Relaxed structures from a DFT study of these cases:
- an O vacancy with added NH near the interface of amorphous La2O3 on amorphous SiO2
- an O vacancy near the interface of amorphous La2O3 on amorphous SiO2

They can include metastable forms and reference structures, such as a clean host or a free molecule. Learned potentials proposed many of the starting structures, and made any amorphous part.

A periodic cell (HLa36NO123Si35, charge +2), relaxed in r2SCAN:
196
Lattice="11 0 0 0 11 0 0 0 26.0342" pbc="T T T"
La 4.943 10.5 0.021
O 4.731 5.799 0.262
O 5.812 8.164 0.271
La 1.37 0.873 0.386
O 0.939 8.19 0.356
O 7.447 10.891 0.592
O 2.781 3.354 0.714
O 10.006 0.469 0.812
La 8.767 2.999 0.76
O 0.196 3.369 0.924
La 10.334 6.428 0.852
O 3.04 10.467 1.06
La 2.81 7.09 1.379
O 6.042 3.191 1.502
O 8.738 4.948 2.193
La 7.322 8.987 2.384
O 5.389 10.627 2.434
O 0.949 6.088 2.531
O 9.542 8.225 2.515
La 6.321 5.293 2.669
O 1.38 1.015 2.915
O 8.629 2.053 2.887
La 2.338 3.916 3.101
O 3.966 5.627 3.147
La 10.153 0.109 3.281
O 2.726 8.357 3.339
La 6.47 1.533 3.364
La 3.164 10.599 3.403
O 6.386 7.468 3.865
La 0.125 7.504 4.208
La 9.417 4.021 4.323
O 8.029 10.293 4.293
O 6.832 3.919 4.429
O 3.517 2.608 4.628
O 0.862 4.072 4.927
O 10.266 1.742 4.994
La 4.111 7.269 4.952
O 0.256 9.754 4.968
O 9.378 6.184 5.514
O 6.242 1.278 5.714
La 1.456 1.763 5.671
La 7.688 8.372 5.93
O 3.037 10.717 5.974
La 5.248 3.49 6.127
O 1.721 7.425 6.076
La 8.588 0.961 6.364
O 3.976 5.492 6.425
O 5.533 8.23 6.672
La 1.643 5.224 6.929
La 1.369 9.514 6.969
La 5.127 10.701 7.31
O 8.795 3.067 7.472
O 7.488 10.355 7.586
O 1.623 2.838 7.716
O 10.683 0.166 7.762
La 8.798 5.627 7.873
O 8.768 7.909 7.999
O 6.346 4.873 8.079
O 5.026 1.986 8.229
O 10.981 5.269 8.59
O 3.392 9.136 8.638
La 4.841 6.622 8.65
La 10.606 2.742 9.135
O 2.923 5.365 9.072
La 7.071 2.874 9.199
La 9.33 9.851 9.2
La 3.223 2.905 9.441
O 4.627 9.28 9.451
O 8.873 1.327 10.051
O 8.626 4.447 10.106
La 1.155 5.989 10.556
O 0.224 8.783 10.563
O 1.118 3.605 10.728
O 2.546 1.132 10.836
O 6.058 6.587 10.938
La 2.517 9.707 10.954
O 3.012 7.386 11.35
H 4.809 0.305 11.446
O 8.399 9.773 11.413
O 6.443 2.482 11.512
O 4.045 3.797 11.609
La 6.314 8.721 11.616
La 7.989 5.299 12.074
N 4.913 10.651 12.222
La 8.407 1.112 12.253
Si 5.332 3.216 12.432
La 1.938 2.541 12.59
O 10.568 6.263 12.65
La 10.195 8.755 12.712
La 4.137 6.104 12.807
O 10.938 1.451 12.986
O 1.463 9.716 13.118
O 8.766 3.342 13.223
O 5.967 4.506 13.161
O 1.831 5.03 13.172
O 8.066 7.59 13.274
O 4.618 2.125 13.448
Si 4.758 0.497 13.676
Si 0.48 5.623 13.843
O 5.604 7.773 13.806
O 9.486 10.665 14.03
O 3.354 0.16 14.432
Si 10.563 0.794 14.437
Si 7.048 7.736 14.55
Si 2.028 10.222 14.535
O 6.09 0.289 14.61
Si 9.371 3.479 14.71
O 10.652 4.501 14.681
O 0.89 6.844 14.895
O 0.879 0.182 15.205
O 9.88 2.036 15.276
O 3.462 6.366 15.401
O 2.446 8.911 15.397
O 7.33 9.104 15.377
O 7.32 6.54 15.612
O 8.186 4.059 15.663
Si 2.162 7.369 15.753
Si 6.679 10.479 15.901
O 5.562 4.739 16.16
Si 7.159 5.11 16.338
Si 4.166 5.415 16.589
O 7.778 0.357 16.702
O 3.032 4.316 16.936
O 5.428 10.181 16.88
O 2.03 7.32 17.365
O 0.932 2.882 17.728
O 4.426 6.408 17.839
O 7.537 5.143 17.928
Si 8.251 1.128 18.04
O 9.858 1.325 18.101
O 7.519 2.567 18.181
Si 2.34 3.53 18.172
Si 3.286 7.428 18.409
Si 5.164 9.861 18.437
O 3.877 8.906 18.534
O 3.395 2.387 18.602
Si 10.71 2.545 18.744
O 9.712 3.823 18.892
Si 8.089 3.932 18.861
O 6.502 9.148 19.062
O 4.827 0.233 19.232
O 7.852 0.33 19.379
O 1.944 4.52 19.403
Si 3.756 1.312 19.752
O 2.821 6.94 19.851
Si 7.586 9.892 20.023
O 2.415 0.542 20.23
O 0.33 2.167 20.204
O 9.025 9.176 20.277
O 7.574 4.069 20.395
Si 2.501 5.521 20.539
Si 1.083 0.999 21.045
O 4.394 2.167 20.985
O 3.868 4.836 21.066
O 0.353 8.196 21.23
O 0.036 10.786 21.152
Si 10.263 9.388 21.329
O 6.797 10.104 21.418
Si 4.397 3.535 21.839
O 1.499 5.906 21.767
Si 7.441 3.816 21.976
Si 1.355 7.46 22.273
O 2.896 8.044 22.303
O 5.869 3.842 22.408
O 1.627 1.529 22.483
O 8.013 2.361 22.46
O 8.143 5.007 22.807
O 9.586 9.389 22.792
Si 6.328 10.045 22.924
O 3.481 3.346 23.173
O 4.788 9.626 23.209
Si 3.885 8.306 23.532
O 6.423 0.509 23.621
Si 2.448 2.18 23.713
O 0.832 7.747 23.779
O 7.204 8.971 23.755
Si 7.598 1.639 23.86
O 4.878 7.1 23.948
Si 8.79 8.686 23.976
O 9.043 7.109 24.101
Si 8.346 5.645 24.274
O 8.857 0.859 24.547
O 1.33 2.957 24.636
O 3.366 1.317 24.736
O 0.968 10.32 24.748
O 7.041 2.697 24.92
O 3.042 8.635 24.896
O 6.916 5.921 25.04
Si 1.339 8.803 24.959
O 9.263 4.835 25.284
Si 5.608 6.834 25.4
O 9.191 9.321 25.413
La 4.918 3.524 25.593
O 1.446 5.493 25.852
Si 8.876 10.863 25.872
Si 1.4 3.914 26.007

A periodic cell (HLa36NO123Si35, charge -1, net moment 1 μB), relaxed in r2SCAN:
196
Lattice="11 0 0 0 11 0 0 0 26.0342" pbc="T T T"
Si 1.356 3.882 0.038
La 4.848 10.431 0.088
O 5.696 8.076 0.234
O 0.934 8.179 0.334
La 1.296 0.864 0.483
O 7.37 10.836 0.545
O 9.936 0.414 0.811
La 8.702 2.98 0.764
O 2.713 3.325 0.808
O 0.101 3.288 0.869
La 10.314 6.413 0.895
O 2.959 10.448 1.106
La 2.806 6.992 1.375
O 6.106 3.227 1.489
O 8.77 4.95 2.164
La 7.236 8.942 2.394
O 5.34 10.521 2.409
O 9.495 8.213 2.513
O 0.915 6.077 2.554
La 6.436 5.304 2.718
O 8.597 2.04 2.828
O 1.268 0.955 2.919
O 4.074 5.657 2.891
La 10.014 0.047 3.312
La 2.664 3.748 3.33
La 6.344 1.485 3.398
O 2.764 8.273 3.36
La 3.084 10.617 3.507
O 6.379 7.45 3.936
O 4.042 2.113 4.018
La 0.186 7.552 4.177
O 7.878 10.23 4.249
La 9.54 3.882 4.268
O 6.935 4.074 4.498
O 0.366 9.814 4.844
O 0.92 3.62 4.87
La 4.028 7.09 4.918
O 10.019 1.608 5.075
O 3.544 4.842 5.56
O 9.972 5.828 5.598
O 6.357 1.457 5.698
La 1.154 1.449 5.852
O 1.816 7.303 5.994
La 7.464 8.528 5.979
O 2.947 10.712 6.072
La 5.357 3.5 6.164
La 8.415 1.087 6.615
La 1.403 5.103 6.728
O 5.291 8.183 6.743
La 1.326 9.321 7.064
O 8.709 3.261 7.468
O 7.352 10.237 7.5
O 10.705 0.16 7.676
O 1.46 2.804 7.719
O 9.014 8 7.71
La 4.897 10.483 7.703
La 8.808 5.669 7.765
O 6.244 5.035 8.015
O 5.037 2.026 8.232
O 10.913 5.309 8.592
O 2.948 9.373 8.635
O 2.893 5.459 8.796
La 4.81 6.916 8.992
La 9.301 9.868 9.109
La 10.53 2.825 9.185
La 3.186 3.016 9.296
La 6.949 3.048 9.28
O 8.568 1.307 9.615
O 5.491 9.136 9.664
O 8.651 4.467 10.171
La 1.2 6.105 10.407
O 0.275 8.614 10.551
O 2.692 1.197 10.72
O 1.217 3.721 10.654
La 2.589 9.762 10.852
O 6.162 6.571 11.113
O 3.24 7.333 11.111
O 8.59 9.854 11.387
H 4.838 0.275 11.518
O 4.266 3.816 11.466
O 6.607 2.436 11.614
La 6.422 8.885 11.657
La 8.758 1.221 12.024
La 8.073 5.348 12.141
N 4.776 10.623 12.303
Si 5.444 3.203 12.428
La 2.044 2.578 12.453
O 10.663 6.252 12.632
La 4.294 6.124 12.738
La 10.287 8.785 12.674
O 1.52 9.735 13.127
O 0.176 1.57 13.216
O 6.036 4.479 13.223
O 1.963 5.054 13.172
O 8.897 3.357 13.256
O 4.612 2.157 13.412
O 8.198 7.608 13.371
Si 4.704 0.535 13.711
Si 0.59 5.621 13.808
O 5.678 7.737 13.887
O 9.533 10.78 13.965
O 3.302 0.265 14.515
Si 10.619 0.824 14.536
Si 7.127 7.761 14.588
Si 2.04 10.231 14.561
O 6.014 0.333 14.673
Si 9.487 3.498 14.74
O 10.771 4.522 14.704
O 0.981 6.859 14.866
O 0.833 0.036 15.333
O 9.936 2.068 15.396
O 3.544 6.355 15.411
O 2.563 8.91 15.377
O 7.372 9.163 15.383
O 8.297 4.131 15.677
O 7.397 6.61 15.711
Si 2.25 7.373 15.719
Si 6.682 10.516 15.894
O 5.654 4.75 16.197
Si 7.249 5.15 16.358
Si 4.24 5.411 16.589
O 7.797 0.394 16.683
O 5.467 10.184 16.917
O 3.112 4.3 16.95
O 2.081 7.318 17.338
O 0.979 2.856 17.729
O 4.471 6.396 17.858
Si 8.279 1.144 18.018
O 7.614 5.171 17.957
O 9.89 1.306 18.141
O 7.574 2.595 18.157
Si 2.383 3.521 18.166
Si 3.316 7.412 18.399
O 3.898 8.892 18.549
Si 5.183 9.849 18.456
O 3.421 2.371 18.62
Si 10.757 2.532 18.75
O 9.773 3.82 18.896
Si 8.15 3.94 18.862
O 6.509 9.132 19.097
O 4.835 0.213 19.261
O 7.831 0.347 19.343
O 1.955 4.516 19.384
Si 3.768 1.296 19.774
O 2.831 6.922 19.835
Si 7.59 9.922 20.019
O 2.426 0.526 20.245
O 0.369 2.167 20.218
O 9.034 9.211 20.245
O 7.623 4.049 20.387
Si 2.492 5.514 20.535
O 4.402 2.153 20.999
Si 1.105 0.994 21.073
O 3.836 4.81 21.086
O 0.305 8.187 21.213
O 0.049 10.787 21.16
Si 10.246 9.404 21.329
O 6.83 10.168 21.415
O 1.474 5.915 21.742
Si 4.394 3.519 21.861
Si 7.454 3.798 21.967
O 2.84 8.086 22.238
Si 1.319 7.469 22.259
O 8.005 2.336 22.442
O 5.878 3.856 22.356
O 1.644 1.517 22.506
O 8.163 4.983 22.784
O 9.538 9.42 22.769
Si 6.286 10.094 22.9
O 4.734 9.681 23.072
O 3.499 3.306 23.194
Si 3.852 8.364 23.45
O 6.357 0.553 23.592
O 7.151 9.018 23.737
Si 2.452 2.157 23.765
O 4.88 7.175 23.799
O 0.81 7.757 23.761
Si 7.558 1.643 23.857
Si 8.734 8.697 23.945
O 8.982 7.122 23.981
Si 8.313 5.658 24.248
O 8.795 0.831 24.537
O 1.348 2.955 24.66
O 0.936 10.331 24.738
O 3.362 1.292 24.78
O 3.028 8.673 24.825
O 7.008 2.731 24.877
O 6.865 5.942 24.956
Si 1.319 8.82 24.955
O 9.221 4.881 25.279
Si 5.518 6.805 25.277
O 9.15 9.293 25.384
La 4.862 3.454 25.696
O 1.379 5.454 25.875
Si 8.812 10.829 25.867
O 4.556 5.739 26.007

A periodic cell (HLa36NO123Si35, charge +3, net moment 1 μB), relaxed in r2SCAN:
196
Lattice="11 0 0 0 11 0 0 0 26.0342" pbc="T T T"
Si 1.518 3.826 0.008
O 4.759 5.774 0.165
O 0.959 8.106 0.346
O 5.811 8.141 0.27
La 1.388 0.792 0.441
La 8.787 2.958 0.635
O 7.444 10.916 0.575
La 10.552 6.164 0.695
O 10.014 0.456 0.793
O 2.842 3.223 0.792
O 0.2 3.469 0.891
O 3.058 10.373 1.089
O 6.178 3.262 1.434
La 2.93 7.113 1.36
O 8.851 5.029 2.067
La 7.237 9.092 2.43
O 5.415 10.666 2.389
O 1.056 6.069 2.534
La 6.509 5.369 2.597
O 8.681 2.087 2.757
O 9.487 8.694 2.938
O 1.373 0.941 2.959
O 4.18 5.734 2.955
La 6.435 1.646 3.179
La 2.723 3.883 3.228
La 10.068 0.08 3.298
O 2.793 8.341 3.378
La 3.224 10.643 3.451
O 6.462 7.506 3.935
O 4.209 2.267 4.143
La 9.687 3.937 4.114
La 0.292 7.634 4.108
O 7.005 3.947 4.401
O 7.751 10.583 4.453
O 1.04 3.668 4.781
La 4.109 7.179 4.938
O 0.432 9.918 4.998
O 10.116 1.713 5.059
O 3.525 5.02 5.587
O 10.108 5.806 5.582
La 1.294 1.512 5.699
La 5.288 3.565 5.95
O 1.831 7.405 6.002
La 7.639 8.511 5.97
O 3.127 10.694 6.107
La 8.419 1.054 6.45
La 1.408 5.173 6.666
O 5.545 8.007 6.849
O 6.187 1.662 6.899
La 1.418 9.408 7.03
O 1.747 2.821 7.609
O 8.83 3.153 7.578
O 7.525 10.213 7.594
O 9.144 7.95 7.724
La 5.058 10.516 7.657
O 10.764 0.308 7.828
La 8.953 5.61 7.794
O 5.409 4.381 8.293
O 3.126 9.081 8.635
O 10.927 5.108 8.659
O 2.734 5.588 8.867
La 10.727 2.577 8.995
La 4.683 6.89 9.03
La 6.99 2.822 9.175
La 3.384 3.345 9.228
La 9.366 9.815 9.165
O 4.864 1.333 9.314
O 5.029 9.205 9.751
O 8.198 4.766 9.94
O 8.94 1.368 10.011
H 4.607 1.005 10.199
La 1.099 5.994 10.521
O 1.396 3.334 10.618
O 0.239 8.636 10.568
La 2.551 9.507 10.966
O 5.966 6.776 11.134
O 3.061 7.241 11.207
O 8.431 9.814 11.367
O 3.422 0.665 11.599
O 6.546 2.502 11.6
O 4.124 3.798 11.591
La 6.243 8.999 11.758
La 7.939 5.418 12.039
La 8.528 1.218 12.21
N 4.538 10.835 12.193
Si 5.4 3.236 12.46
O 10.573 6.272 12.629
La 2.108 2.624 12.661
La 10.173 8.77 12.732
La 4.227 6.151 12.873
O 0.143 1.482 13.02
O 8.895 3.455 13.138
O 1.833 5.042 13.113
O 1.475 9.683 13.144
O 5.991 4.56 13.175
O 8.079 7.636 13.307
O 4.673 2.224 13.561
Si 4.638 0.582 13.728
Si 0.501 5.658 13.824
O 5.606 7.841 13.899
O 9.499 10.758 13.93
Si 10.609 0.825 14.426
O 6.025 0.139 14.478
O 3.231 0.334 14.517
Si 7.074 7.765 14.59
Si 2.008 10.236 14.564
Si 9.417 3.544 14.664
O 10.704 4.559 14.715
O 0.948 6.899 14.833
O 9.898 2.082 15.21
O 0.798 0.086 15.27
O 3.481 6.36 15.399
O 2.533 8.934 15.39
O 7.403 9.129 15.409
O 8.192 4.078 15.591
O 7.338 6.557 15.629
Si 2.204 7.395 15.739
Si 6.659 10.48 15.857
O 5.579 4.74 16.141
Si 7.178 5.111 16.317
O 7.72 0.445 16.604
Si 4.179 5.397 16.588
O 5.415 10.182 16.84
O 3.045 4.29 16.909
O 2.04 7.322 17.345
O 0.936 2.862 17.698
O 4.426 6.382 17.844
O 7.571 5.137 17.898
Si 8.236 1.136 17.977
O 9.846 1.324 18.037
Si 2.344 3.507 18.147
O 7.511 2.572 18.157
Si 3.288 7.41 18.405
Si 5.167 9.843 18.402
O 3.883 8.886 18.514
O 3.398 2.365 18.582
Si 10.712 2.52 18.713
Si 8.099 3.924 18.84
O 9.719 3.799 18.886
O 6.507 9.118 19.008
O 4.838 0.214 19.2
O 7.851 0.29 19.289
O 1.947 4.502 19.373
Si 3.766 1.288 19.727
O 2.818 6.914 19.842
Si 7.592 9.866 19.965
O 2.43 0.515 20.212
O 0.338 2.129 20.169
O 9.03 9.159 20.248
O 7.554 4.064 20.359
Si 2.489 5.492 20.525
Si 1.095 0.968 21.019
O 4.407 2.137 20.962
O 3.835 4.792 21.084
O 0.048 10.757 21.12
O 0.343 8.169 21.228
Si 10.262 9.371 21.306
O 6.8 10.082 21.361
O 1.484 5.878 21.75
Si 4.394 3.492 21.832
Si 7.433 3.818 21.938
Si 1.351 7.429 22.257
O 2.892 8.017 22.283
O 8.027 2.371 22.427
O 5.865 3.825 22.391
O 1.632 1.482 22.473
O 8.12 5.037 22.739
O 9.59 9.402 22.774
Si 6.338 10.017 22.869
O 3.512 3.255 23.187
O 4.792 9.616 23.167
Si 3.899 8.287 23.492
O 6.448 0.481 23.565
Si 2.478 2.078 23.715
O 7.208 8.941 23.71
Si 7.599 1.625 23.809
O 0.844 7.702 23.776
O 4.926 7.106 23.898
Si 8.797 8.681 23.95
O 9.086 7.107 24.062
Si 8.372 5.651 24.204
O 8.859 0.88 24.542
O 3.397 1.198 24.724
O 1.399 2.85 24.691
O 0.977 10.271 24.782
O 7.014 2.677 24.864
O 3.063 8.605 24.87
O 6.974 5.936 25.023
Si 1.354 8.753 24.956
O 9.308 4.778 25.146
Si 5.647 6.833 25.35
O 9.17 9.319 25.393
La 4.938 3.539 25.538
O 1.654 5.397 25.809
Si 8.875 10.861 25.855
La 4.908 10.477 25.979

A periodic cell (HLa36NO123Si35, charge +4, net moment 2 μB), relaxed in r2SCAN:
196
Lattice="11 0 0 0 11 0 0 0 26.0342" pbc="T T T"
O 4.784 5.784 0.196
O 0.953 8.105 0.348
O 5.834 8.149 0.271
La 1.385 0.798 0.426
La 8.79 2.959 0.616
O 7.447 10.935 0.58
La 10.555 6.156 0.66
O 10.016 0.464 0.794
O 2.854 3.23 0.776
O 0.21 3.48 0.881
O 3.054 10.382 1.083
La 2.927 7.113 1.345
O 6.18 3.274 1.419
O 8.846 5.038 2.051
La 7.225 9.097 2.403
O 5.412 10.666 2.383
O 1.054 6.068 2.522
La 6.5 5.375 2.574
O 8.681 2.095 2.754
O 1.377 0.973 2.965
O 4.173 5.728 2.973
O 9.468 8.72 2.967
La 6.427 1.658 3.14
La 2.708 3.882 3.187
La 10.061 0.099 3.288
O 2.776 8.342 3.365
La 3.222 10.643 3.43
O 6.45 7.522 3.937
O 4.2 2.284 4.143
La 9.68 3.95 4.086
La 0.295 7.648 4.07
O 6.999 3.942 4.391
O 7.736 10.602 4.468
O 1.04 3.691 4.761
La 4.1 7.186 4.925
O 0.454 9.945 4.974
O 10.118 1.73 5.069
O 3.53 5.05 5.643
O 10.082 5.798 5.595
La 1.306 1.536 5.652
La 5.275 3.574 5.924
La 7.632 8.518 5.936
O 1.806 7.418 5.981
O 3.148 10.696 6.105
La 8.384 1.069 6.416
La 1.38 5.191 6.641
O 6.161 1.682 6.943
O 5.538 8.015 6.869
La 1.414 9.428 6.991
O 1.722 2.831 7.596
O 8.797 3.146 7.594
O 7.519 10.227 7.587
La 5.047 10.522 7.639
O 9.108 7.941 7.723
O 10.756 0.283 7.844
La 8.927 5.601 7.775
O 5.398 4.405 8.314
O 3.125 9.05 8.616
O 10.903 5.107 8.653
O 2.716 5.62 8.87
La 10.705 2.567 8.963
La 4.683 6.895 8.976
La 9.343 9.815 9.123
La 6.965 2.812 9.175
La 3.36 3.383 9.185
O 4.791 1.339 9.31
O 4.988 9.245 9.805
O 8.927 1.358 10.008
O 8.186 4.727 9.965
H 4.624 0.995 10.198
La 1.064 5.993 10.497
O 1.372 3.346 10.627
O 0.276 8.577 10.579
La 2.505 9.417 10.912
O 5.991 6.784 11.116
O 3.065 7.234 11.221
O 8.45 9.785 11.361
O 6.461 2.325 11.644
O 4.101 3.737 11.585
O 3.48 0.604 11.706
La 6.292 8.937 11.726
La 7.98 5.42 12.041
La 8.558 1.212 12.201
N 4.432 10.876 12.337
Si 5.381 3.199 12.456
O 10.548 6.272 12.644
La 2.032 2.726 12.684
La 10.178 8.767 12.742
La 4.241 6.139 12.869
O 0.154 1.47 13.034
O 8.9 3.438 13.124
O 6.012 4.533 13.103
O 1.834 5.09 13.098
O 1.522 9.71 13.137
O 8.069 7.651 13.292
O 4.621 2.278 13.636
Si 0.492 5.667 13.829
Si 4.65 0.674 13.909
O 5.6 7.859 13.874
O 9.508 10.741 13.927
Si 10.609 0.81 14.438
O 6.065 0.22 14.541
O 3.258 0.294 14.622
Si 7.065 7.776 14.581
Si 2.006 10.215 14.591
Si 9.421 3.529 14.654
O 10.742 4.506 14.678
O 0.924 6.887 14.856
O 9.881 2.064 15.209
O 0.795 0.069 15.281
O 3.474 6.341 15.385
O 2.518 8.905 15.399
O 7.401 9.144 15.384
O 8.206 4.102 15.563
O 7.326 6.566 15.612
Si 2.197 7.367 15.755
Si 6.696 10.488 15.9
O 5.587 4.736 16.108
Si 7.181 5.117 16.307
Si 4.186 5.381 16.578
O 7.773 0.414 16.65
O 5.426 10.194 16.842
O 3.058 4.27 16.895
O 2.05 7.292 17.357
O 0.945 2.864 17.701
O 4.441 6.368 17.828
O 7.576 5.135 17.882
Si 8.262 1.135 18.02
O 9.87 1.322 18.071
Si 2.357 3.504 18.149
O 7.532 2.572 18.15
Si 3.309 7.396 18.407
Si 5.177 9.841 18.407
O 3.901 8.874 18.493
O 3.41 2.364 18.585
Si 10.729 2.532 18.73
Si 8.109 3.929 18.836
O 9.729 3.809 18.885
O 6.53 9.128 18.989
O 4.84 0.206 19.203
O 7.859 0.307 19.336
O 1.963 4.515 19.36
Si 3.769 1.282 19.731
O 2.856 6.913 19.851
Si 7.599 9.863 19.977
O 2.43 0.511 20.207
O 0.358 2.15 20.185
O 9.036 9.156 20.254
O 7.555 4.069 20.351
Si 2.502 5.491 20.526
Si 1.1 0.969 21.021
O 4.413 2.125 20.968
O 3.842 4.781 21.084
O 0.042 10.767 21.119
O 0.356 8.178 21.23
Si 10.269 9.374 21.31
O 6.781 10.045 21.36
O 1.492 5.881 21.744
Si 4.404 3.484 21.831
Si 7.439 3.822 21.931
Si 1.358 7.43 22.258
O 2.899 8.016 22.291
O 8.038 2.377 22.422
O 5.874 3.821 22.392
O 1.645 1.471 22.474
O 8.122 5.049 22.726
O 9.597 9.397 22.78
Si 6.342 10.004 22.874
O 3.524 3.251 23.19
O 4.797 9.612 23.197
Si 3.901 8.281 23.505
O 6.463 0.475 23.554
Si 2.487 2.074 23.711
O 7.214 8.931 23.716
Si 7.607 1.625 23.799
O 0.847 7.697 23.778
O 4.923 7.097 23.915
Si 8.804 8.679 23.957
O 9.095 7.105 24.086
Si 8.375 5.649 24.195
O 8.866 0.887 24.542
O 3.402 1.194 24.725
O 1.404 2.847 24.683
O 0.977 10.27 24.781
O 7.015 2.673 24.856
O 3.062 8.6 24.882
O 6.977 5.925 25.019
Si 1.352 8.751 24.956
O 9.311 4.764 25.128
Si 5.662 6.837 25.358
O 9.167 9.325 25.401
La 4.95 3.56 25.505
O 1.668 5.401 25.794
Si 8.877 10.868 25.854
Si 1.528 3.829 26.026
La 4.899 10.487 25.958

A periodic cell (HLa36NO123Si35, charge +2), relaxed in r2SCAN:
196
Lattice="11 0 0 0 11 0 0 0 26.0342" pbc="T T T"
Si 1.492 3.845 0.009
O 4.726 5.771 0.119
O 0.96 8.121 0.341
O 5.795 8.136 0.252
La 1.386 0.811 0.456
La 8.784 2.971 0.64
O 7.441 10.918 0.572
La 10.523 6.205 0.725
O 10.013 0.459 0.78
O 2.823 3.247 0.785
O 0.184 3.463 0.893
O 3.039 10.375 1.089
O 6.166 3.249 1.432
La 2.916 7.088 1.363
O 8.833 5.034 2.064
La 7.242 9.076 2.423
O 5.4 10.65 2.375
O 1.028 6.073 2.529
La 6.504 5.349 2.633
O 8.679 2.097 2.743
O 1.394 0.977 2.942
O 4.168 5.713 2.932
O 9.493 8.665 2.878
La 6.441 1.616 3.176
La 2.729 3.843 3.249
La 10.072 0.069 3.291
O 2.788 8.325 3.37
La 3.201 10.635 3.478
O 6.46 7.482 3.915
O 4.23 2.242 4.13
La 9.707 3.937 4.112
La 0.299 7.655 4.121
O 7.011 3.925 4.42
O 7.753 10.585 4.381
O 1.038 3.654 4.788
La 4.092 7.162 4.942
O 0.435 9.925 4.926
O 10.113 1.712 5.038
O 3.516 4.985 5.561
O 10.107 5.793 5.585
La 1.276 1.486 5.729
La 5.288 3.541 5.971
O 1.838 7.391 5.998
La 7.615 8.503 5.963
O 3.093 10.699 6.09
La 8.41 1.075 6.432
La 1.404 5.167 6.671
O 5.509 8.024 6.797
O 6.195 1.674 6.947
La 1.426 9.395 7.078
O 7.559 10.219 7.505
O 1.739 2.822 7.62
O 8.844 3.145 7.584
O 9.096 7.927 7.728
O 10.731 0.308 7.822
La 8.937 5.592 7.803
La 5.044 10.451 7.77
O 5.434 4.377 8.28
O 10.924 5.116 8.661
O 3.06 9.205 8.682
O 2.731 5.617 8.864
La 10.724 2.573 9.004
La 4.715 7.005 9.084
La 6.981 2.809 9.187
La 3.391 3.391 9.227
La 9.279 9.805 9.152
O 4.844 1.351 9.355
O 5.642 9.098 9.658
O 8.926 1.358 10.011
O 8.208 4.749 9.952
H 4.582 1.047 10.246
La 1.1 6.043 10.496
O 1.399 3.331 10.618
O 0.226 8.577 10.57
La 2.49 9.534 10.916
O 5.955 6.701 11.216
O 3.107 7.299 11.169
O 8.504 9.835 11.41
O 3.383 0.675 11.615
O 6.56 2.497 11.623
O 4.139 3.786 11.597
La 6.29 9.014 11.755
La 7.922 5.404 12.049
La 8.551 1.213 12.218
N 4.51 10.816 12.159
Si 5.405 3.224 12.479
La 2.112 2.633 12.648
O 10.572 6.263 12.629
La 10.175 8.759 12.747
La 4.252 6.165 12.856
O 0.145 1.479 13.03
O 1.843 5.053 13.107
O 8.9 3.447 13.161
O 5.988 4.535 13.219
O 1.455 9.674 13.155
O 8.088 7.62 13.329
O 4.673 2.197 13.561
Si 4.632 0.553 13.698
Si 0.507 5.654 13.815
O 5.604 7.803 13.959
O 9.504 10.761 13.966
Si 10.621 0.824 14.441
O 6.023 0.106 14.451
O 3.244 0.304 14.517
Si 7.081 7.751 14.609
Si 2.008 10.225 14.563
Si 9.434 3.541 14.678
O 10.722 4.556 14.719
O 0.945 6.894 14.834
O 9.925 2.086 15.234
O 0.815 0.09 15.284
O 3.478 6.348 15.405
O 2.532 8.925 15.396
O 7.414 9.121 15.426
O 8.215 4.072 15.621
O 7.377 6.558 15.661
Si 2.203 7.385 15.735
Si 6.662 10.476 15.839
O 5.594 4.744 16.156
Si 7.194 5.11 16.33
O 7.716 0.463 16.575
Si 4.189 5.398 16.587
O 5.427 10.193 16.843
O 3.061 4.287 16.92
O 2.036 7.313 17.344
O 0.936 2.869 17.698
O 4.43 6.386 17.844
O 7.574 5.137 17.916
Si 8.235 1.137 17.953
O 9.846 1.323 18.032
O 7.512 2.57 18.157
Si 2.346 3.509 18.15
Si 3.286 7.412 18.397
Si 5.165 9.844 18.398
O 3.876 8.892 18.5
O 3.389 2.36 18.59
Si 10.713 2.517 18.709
Si 8.099 3.919 18.846
O 9.719 3.793 18.895
O 6.491 9.11 19.023
O 4.834 0.212 19.203
O 7.847 0.277 19.255
O 1.946 4.505 19.376
Si 3.764 1.285 19.734
O 2.821 6.919 19.838
Si 7.585 9.869 19.961
O 2.432 0.509 20.224
O 0.342 2.125 20.163
O 9.023 9.16 20.245
O 7.552 4.056 20.363
Si 2.491 5.499 20.524
Si 1.093 0.968 21.023
O 4.405 2.14 20.964
O 3.838 4.798 21.079
O 0.045 10.758 21.114
O 0.33 8.168 21.223
Si 10.254 9.374 21.304
O 6.809 10.118 21.359
O 1.484 5.886 21.747
Si 4.39 3.496 21.834
Si 7.43 3.814 21.943
Si 1.345 7.438 22.256
O 2.882 8.031 22.268
O 8.022 2.365 22.422
O 5.861 3.827 22.39
O 1.623 1.49 22.475
O 8.123 5.03 22.739
O 9.582 9.416 22.768
Si 6.327 10.04 22.861
O 4.78 9.631 23.131
O 3.497 3.266 23.18
Si 3.893 8.305 23.475
O 6.426 0.5 23.564
Si 2.464 2.093 23.72
O 7.197 8.964 23.7
Si 7.592 1.63 23.811
O 0.84 7.718 23.771
O 4.924 7.125 23.87
Si 8.784 8.693 23.941
O 9.068 7.118 24.029
Si 8.367 5.66 24.201
O 8.847 0.871 24.53
O 3.387 1.219 24.729
O 1.383 2.87 24.685
O 0.977 10.288 24.774
O 7.019 2.694 24.857
O 3.063 8.62 24.854
O 6.962 5.944 25.003
Si 1.353 8.771 24.954
O 9.307 4.806 25.153
Si 5.629 6.833 25.329
O 9.161 9.319 25.387
La 4.928 3.526 25.557
O 1.611 5.415 25.807
Si 8.87 10.863 25.853
La 4.893 10.466 26.005
